Computed values

w-aluminium nitride, complex of germanium replacing aluminum and titanium replacing aluminum, charge +1, spin 1/2, about Cs symmetry, nucleus: Ti with 4 N at 1.95 to 2.11 Å, part of the defect and with the most spin
functional: DD-PBE0 on HSE06 geometries
remark: not checked against measurements
e²qQ/h of ⁴⁷Ti: -35.9 MHz

rutile titania (space group P4_2/mnm, #136), technetium replacing titanium, charge -2, spin 3/2, about Cs symmetry, nucleus: Ti with 6 O at 2.00 to 2.03 Å, 3.58 Å from the atom with the most spin
functional: PBEsol on HSE06 geometries
remark: not checked against measurements; this charge is never the stable one
e²qQ/h of ⁴⁷Ti: 10.4 MHz

zircon-type hafnium orthosilicate, complex of boron replacing silicon and titanium replacing hafnium, charge 0, spin 1/2, about Cs symmetry, nucleus: Ti with 8 O at 1.98 to 2.28 Å, part of the defect, 2.03 Å from the atom with the most spin
functional: DFT-HSE06
remark: not checked against measurements; a lower, rearranged state exists
e²qQ/h of ⁴⁷Ti: 32.2 MHz
quadrupolar asymmetry parameter ηQ: 0.65

monoclinic zirconium oxide, complex of magnesium replacing zirconium and titanium replacing zirconium, charge -1, spin 1/2, about C1 symmetry, nucleus: Ti with 7 O at 1.78 to 2.51 Å, part of the defect, 4.22 Å from the atom with the most spin
functional: DD-PBE0 on HSE06 geometries
remark: not checked against measurements; this charge is never the stable one
e²qQ/h of ⁴⁷Ti: 21.1 MHz